Calculated properties

Al$_4$PAsSb$_2$ (Cm), +1% equibiaxial strain in (100) by PBEsol => conduction-band effective mass 0.12 m_e
W$_4$Se$_5$Te$_3$ (Cm), uniaxially strained by +0.75% along [001] by PBE+D3(BJ) (remark: doubtful: the k-points may have missed a band edge, or a crossing of bands) => conduction-band effective mass 0.47 m_e
GaInS$_2$ (P$\bar{6}$m2) by LDA => conduction-band effective mass 0.15 m_e
CsLiH4SO5 (Cm), -3% biaxial strain in the (001) plane by PBE => conduction-band effective mass 1.14 m_e
MoWO$_6$ (P4cc), -2.25% equibiaxial strain in (001) by r²SCAN (remark: doubtful) => conduction-band effective mass 0.31 m_e
Sn3GeSi2N8 (C2), +1.6% uniaxial strain along [010], other dimensions held by WC => conduction-band effective mass 0.18 m_e
Nb$_2$LiNaO$_6$ (R3) by GLLB-SC => conduction-band effective mass 1.38 m_e
HfZr2TiO8 (Pm), -1.5% biaxial strain in the (001) plane by PBE => conduction-band effective mass 1.30 m_e
Na$_4$Br$_3$Cl (Pm$\bar{3}$m), P = 1 GPa by PBEsol => conduction-band effective mass 0.32 m_e
Cu$_4$ClI$_3$ (Cm), under +1.8% shear between [001] and [010] by PBEsol => conduction-band effective mass 0.17 m_e
Sn$_2$CaSrO$_6$ (P4/mmm) by PBE => conduction-band effective mass 0.19 m_e
CuLiFBr (R3m) by PBE => conduction-band effective mass 0.36 m_e
Ta$_2$ScLaO$_8$ (Cm), uniaxial strain ∥ [100]: +2%, transverse dimensions constant by BLYP => conduction-band effective mass 1.58 m_e
TiHfLaNaO$_6$ (F$\bar{4}$3m) by PBEsol (remark: doubtful) => conduction-band effective mass 0.60 m_e
MoW$_3$Se$_8$ (Imm2), -1.5% equibiaxial strain in (010) by PBE (remark: doubtful) => conduction-band effective mass 0.43 m_e
Ta$_2$O$_5$ (tantalum pentoxide) (Cmmm), +0.5% equibiaxial strain in (100) by PBE (remark: doubtful) => conduction-band effective mass 0.42 m_e
InPS4 (I-4), +2% uniaxial strain along [100] by PBE => conduction-band effective mass 0.43 m_e
ZrAl$_2$CaO$_6$ (Imm2) by PBEsol => conduction-band effective mass 1.19 m_e
BiSb$_3$Si$_4$O$_{14}$ (R$\bar{3}$m) by PW91 => conduction-band effective mass 0.39 m_e
LiNaI$_6$O$_{16}$ (P$\bar{4}$) by PBE (remark: doubtful) => conduction-band effective mass 1.29 m_e
AlScYN$_3$ (Imm2) by LDA (remark: doubtful) => conduction-band effective mass 0.27 m_e
CdZnAl4O8 (F-43m), +4.5% uniaxial strain along [110], other dimensions held by LDA => conduction-band effective mass 0.29 m_e
Sn$_3$TiS$_2$Se$_6$ (P3m1) by PBE+D3(BJ) (remark: doubtful: the gap is so narrow that the bands may be inverted) => conduction-band effective mass 0.75 m_e
CaTi2GeO6 (Fm-3m), at 6 GPa by optB88-vdW => conduction-band effective mass 0.55 m_e
TiGeSi$_2$N$_4$O$_2$ (P1), uniaxially strained by +2% along [010] by PBE (remark: doubtful) => conduction-band effective mass 1.53 m_e
AlIn$_4$P$_5$ (Imm2), P = 2 GPa by AM05 => conduction-band effective mass 0.09 m_e
rhombohedral molybdenum disulfide by PBE => conduction-band effective mass 0.62 m_e; vs expt.: MoS2 (P63/mmc): electron mass 0.85 m_e (approximate, electron-doped surface layer, density of order 1e13 cm-2, ARPES)
Hg$_2$Cd$_2$S$_3$Se (P3m1) by TASK => conduction-band effective mass 0.12 m_e
FeLa$_3$O$_6$ (P3m1) by PBE (remark: doubtful) => conduction-band effective mass 6.29 m_e
ScGaO3 (R32) by vdW-DF-cx => conduction-band effective mass 0.43 m_e
Al$_2$InSc$_3$N$_6$ (Cm), +1.5% equibiaxial strain in (001) by PBEsol (remark: doubtful) => conduction-band effective mass 0.50 m_e
InBiSb$_4$Te$_9$, ultrathin sheet, under an in-plane biaxial strain of -0.8% by PBEsol => conduction-band effective mass 0.50 m_e